DFT results

orthorhombic YCoGe2 (Immm, #71)
functional: DFT (r2SCAN)
reflectance (450 nm): 45 %
reflectance (550 nm): 46 %
reflectance (633 nm): 45 %
reflectance (650 nm): 45 %

tetragonal Pt9ZnAl2 (P4/mmm, #123)
functional: DFT (r2SCAN)
reflectance (450 nm): 66 %
reflectance (550 nm): 63 %
reflectance (633 nm): 57 %
reflectance (650 nm): 56 %

tetragonal MoFeRh2 (I4/mmm, #139)
functional: DFT (r2SCAN)
reflectance (450 nm): 65 %
reflectance (550 nm): 62 %
reflectance (633 nm): 64 %
reflectance (650 nm): 64 %

hexagonal Sc3Cu3Ge2Si (P-62m, #189)
functional: DFT (r2SCAN)
reflectance (450 nm): 45 %
reflectance (550 nm): 48 %
reflectance (633 nm): 48 %
reflectance (650 nm): 49 %

orthorhombic Ba2AgZn5 (Cmcm, #63)
functional: DFT (r2SCAN)
reflectance (450 nm): 53 %
reflectance (550 nm): 66 %
reflectance (633 nm): 68 %
reflectance (650 nm): 69 %

SrCu9Ge4 (I4/mcm)
functional: DFT (r2SCAN)
reflectance (450 nm): 54 %
reflectance (550 nm): 66 %
reflectance (633 nm): 65 %
reflectance (650 nm): 64 %

monoclinic Hf4Cu2Zn5 (P2/m, #10)
functional: DFT (r2SCAN)
reflectance (450 nm): 50 %
reflectance (550 nm): 53 %
reflectance (633 nm): 60 %
reflectance (650 nm): 60 %

monoclinic V2CuAl (P21/m, #11)
functional: DFT (r2SCAN)
reflectance (450 nm): 57 %
reflectance (550 nm): 55 %
reflectance (633 nm): 54 %
reflectance (650 nm): 54 %

orthorhombic TiRh (Cmmm, #65)
functional: DFT (r2SCAN)
reflectance (450 nm): 49 %
reflectance (550 nm): 50 %
reflectance (633 nm): 57 %
reflectance (650 nm): 57 %

tetragonal La2ScAgO (P4/mmm, #123)
functional: DFT (r2SCAN)
reflectance (450 nm): 44 %
reflectance (550 nm): 61 %
reflectance (633 nm): 60 %
reflectance (650 nm): 58 %

monoclinic NbIr (P21/m, #11)
functional: DFT (r2SCAN)
reflectance (450 nm): 55 %
reflectance (550 nm): 54 %
reflectance (633 nm): 53 %
reflectance (650 nm): 54 %

tetragonal TaV2Fe3 (P4/mmm, #123)
functional: DFT (r2SCAN)
reflectance (450 nm): 51 %
reflectance (550 nm): 49 %
reflectance (633 nm): 53 %
reflectance (650 nm): 54 %

YPdIn6 (P4/mmm)
functional: DFT (r2SCAN)
reflectance (450 nm): 70 %
reflectance (550 nm): 67 %
reflectance (633 nm): 66 %
reflectance (650 nm): 65 %

orthorhombic Li2Au (Pnma, #62)
functional: DFT (r2SCAN)
reflectance (450 nm): 59 %
reflectance (550 nm): 65 %
reflectance (633 nm): 74 %
reflectance (650 nm): 75 %

Ta4IrC2 (Cmcm)
functional: DFT (r2SCAN)
reflectance (450 nm): 48 %
reflectance (550 nm): 53 %
reflectance (633 nm): 54 %
reflectance (650 nm): 55 %

monoclinic Ca3BiP (P2/m, #10)
functional: r²SCAN+rVV10
reflectance (450 nm): 39 %
reflectance (550 nm): 37 %
reflectance (633 nm): 36 %
reflectance (650 nm): 36 %